{"formula": "tetragonal AgCa3Pd2", "sg": "P4/mmm, no. 123", "case": "Au incorporated on the Ag sublattice, 1/4 substitution", "xc": "r2SCAN", "unit-cell parameter a [angstrom]": 3.557, "lattice constant c [angstrom]": 10.70, "mean dopant-site bond length (CN = 14) [angstrom]": 3.340, "relative change in volume per atom [%]": -0.599}
{"formula": "hexagonal H3Pu", "sg": "P6_3/mmc, no. 194", "case": "Y incorporated on the Pu sublattice, 1/6 substitution", "xc": "PBEsol", "remark": "not the ground state", "unit-cell parameter a [angstrom]": 3.667, "lattice constant c [angstrom]": 6.530, "mean dopant-site bond length (CN = 11) [angstrom]": 2.282, "relative change in volume per atom [%]": -0.598}
{"formula": "tetragonal AgAuIn", "sg": "I4mm, no. 107", "xc": "r2SCAN", "unit-cell parameter a [angstrom]": 3.629, "lattice constant c [angstrom]": 8.743, "density [g/cc]": 12.10, "mean NN distance [angstrom]": 2.894, "shortest nearest-neighbor distance [angstrom]": 2.885}
{"formula": "Ru5Pt3", "sg": "Cmm2", "xc": "r2SCAN", "unit-cell parameter a [angstrom]": 5.474, "b-axis lattice constant [angstrom]": 8.743, "lattice constant c [angstrom]": 4.734}
{"formula": "hexagonal C2InPTi4", "sg": "P-6m2, no. 187", "case": "Ta incorporated on the Ti sublattice (site 2 of 2), 1/16 substitution", "xc": "r2SCAN", "unit-cell parameter a [angstrom]": 3.163, "lattice constant c [angstrom]": 12.81, "mean dopant-site bond length (CN = 3) [angstrom]": 2.137, "relative change in volume per atom [%]": 0.255}
{"formula": "triclinic In7P2Sb5", "sg": "P1, no. 1", "case": "S incorporated on the Sb sublattice (site 5 of 5), 1/10 substitution", "xc": "r2SCAN", "unit-cell parameter a [angstrom]": 4.503, "b-axis lattice constant [angstrom]": 7.772, "lattice constant c [angstrom]": 13.40, "mean dopant-site bond length (CN = 4) [angstrom]": 2.695, "relative change in volume per atom [%]": -0.984}
{"formula": "tetragonal Cu3InSn4Sr2", "sg": "P-4m2, no. 115", "case": "Zn incorporated on the Cu sublattice (5-fold site), 1/12 substitution", "xc": "r2SCAN", "unit-cell parameter a [angstrom]": 4.516, "lattice constant c [angstrom]": 11.61, "mean dopant-site bond length (CN = 5) [angstrom]": 2.768, "relative change in volume per atom [%]": 0.540}
{"formula": "BaSrSbI", "sg": "R3m", "case": "Ge substituting for Sb, 1 in 7", "xc": "HSE06", "unit-cell parameter a [angstrom]": 4.970, "lattice constant c [angstrom]": 24.14, "mean dopant-site bond length (CN = 6) [angstrom]": 3.278, "relative change in volume per atom [%]": -0.535}
{"formula": "tetragonal Fe2Ni3Pt5", "sg": "P4/mmm, no. 123", "case": "Cu incorporated on the Ni sublattice (site 1 of 2), doped with 16.7% copper", "xc": "r2SCAN", "unit-cell parameter a [angstrom]": 2.720, "lattice constant c [angstrom]": 18.21, "mean dopant-site bond length (CN = 12) [angstrom]": 2.666, "relative change in volume per atom [%]": 0.232}
{"formula": "Tl2ZrS3", "sg": "P21/m", "case": "Ti substituting for Zr, 1 in 4", "xc": "r2SCAN+rVV10", "unit-cell parameter a [angstrom]": 7.866, "b-axis lattice constant [angstrom]": 3.732, "lattice constant c [angstrom]": 10.21, "mean dopant-site bond length (CN = 6) [angstrom]": 2.485, "relative change in volume per atom [%]": -2.049}
{"formula": "Ag4Cu", "sg": "I4/mmm", "xc": "r2SCAN", "unit-cell parameter a [angstrom]": 2.858, "lattice constant c [angstrom]": 19.75}
{"formula": "hexagonal BaBiCu", "sg": "P-6m2, no. 187", "case": "Ag incorporated on the Cu sublattice, 1/8 substitution", "xc": "r2SCAN", "unit-cell parameter a [angstrom]": 4.713, "lattice constant c [angstrom]": 4.884, "mean dopant-site bond length (CN = 3) [angstrom]": 2.827, "relative change in volume per atom [%]": 1.249}